Formula  Case  Method  Remark  Result
Si(111) with one H on each top Si atom  etch step (*Si)3SiCl + Cl2(g) → (*Si)2SiCl2 + *SiCl (Cl2 breaking the Si-Si back bond), 1.15 nm² surface cell  transition-state theory on r²SCAN+rVV10  this method missed its lab check on barriers; a lower path may exist  log10 of the gas-surface reaction rate per open site in s⁻¹ at 1 Torr and 25 °C, gas phase as the initial state -11.5; log10 of the gas-surface reaction rate per open site in s⁻¹ at 1 Torr and 250 °C, gas phase as the initial state -5.5; log10 of the gas-surface reaction rate per open site in s⁻¹ at 1 Torr and 600 °C, gas phase as the initial state -2.2; log10 of the rate coefficient in s⁻¹ for crossing the activation barrier from the adsorbed state, 25 °C -5.0; log10 of the rate coefficient in s⁻¹ for crossing the activation barrier from the adsorbed state, 250 °C 2.3
α-cristobalite SiO2(101) at a surface fluorine density of 4.9 nm⁻²  etch step (*O)SiF3 + H(g) → *O• + SiHF3(g) (H• breaking the last Si-O back bond, from the Si side; once the site has reacted with 2 HF), 1.63 nm² surface cell  transition-state theory on RPBE//r²SCAN+rVV10  r2SCAN+rVV10 missed its lab check on barriers; semilocal DFT tends to lower or remove radicals' barriers  log10 of the gas-surface reaction rate per open site in s⁻¹ at 1 Torr and 25 °C, gas phase as the initial state -26.7; log10 of the gas-surface reaction rate per open site in s⁻¹ at 1 Torr and 250 °C, gas phase as the initial state -13.1; log10 of the gas-surface reaction rate per open site in s⁻¹ at 1 Torr and 600 °C, gas phase as the initial state -6.0